α-Al₂O₃, La(Al)–Zr(Al) center, in its lowest form at each charge by HSE06 hybrid DFT (remark: the supercell may bias an open shell's anisotropy; not checked against measurements) -> variation in defect formation energy with Fermi level at the top of the valence band, charge state -1, isotropic volume change of -1.5% 826 meV, variation in defect formation energy with Fermi level at the top of the valence band, charge state -1, isotropic volume change of +1.5% -807 meV, change in defect formation energy at -2% biaxial strain in the (001) plane for charge state -1, with the Fermi level at the VBM 1898 meV, change in defect formation energy at +2% biaxial strain in the (001) plane for charge state -1, with the Fermi level at the VBM -2032 meV, strain-induced shift in formation energy for the lowest-energy defect orientation, uniaxial stress along [100], -1% strain, q = -1, EF = E_VBM 302 meV, strain-induced shift in formation energy for the lowest-energy defect orientation, uniaxial stress along [100], +1% strain, q = -1, EF = E_VBM -415 meV
monoclinic HfO2 [P21/c], Sr on Hf's site next to interstitial H, in its lowest form at each charge by HSE06 hybrid DFT (remark: not checked against measurements) -> variation in defect formation energy with Fermi level at the top of the valence band, charge state -1, isotropic volume change of -1.5% 264 meV, variation in defect formation energy with Fermi level at the top of the valence band, charge state -1, isotropic volume change of +1.5% -272 meV, change in defect formation energy at -2% biaxial strain in the (001) plane for charge state -1, with the Fermi level at the VBM 663 meV, change in defect formation energy at +2% biaxial strain in the (001) plane for charge state -1, with the Fermi level at the VBM -595 meV, change in defect formation energy at -1% strain under uniaxial stress along [100], charge state -1, Fermi level at the VBM 124 meV, change in defect formation energy at +1% strain under uniaxial stress along [100], charge state -1, Fermi level at the VBM -135 meV